Computed values

crystal; symmetry; system; theory; remark; result
Cu3Sn; P63/mmc; (11-20) surface, 13.7 Å film; r²SCAN; -; surface energy per unit area 1.11 J m⁻²
hexagonal BaMg3 (0001); P63/mmc; slab thickness = 8.1 Å; HSE; doubtful; electronic DOS in a window of about ±0.2 eV centered on the Fermi energy 0.944 states/eV per atom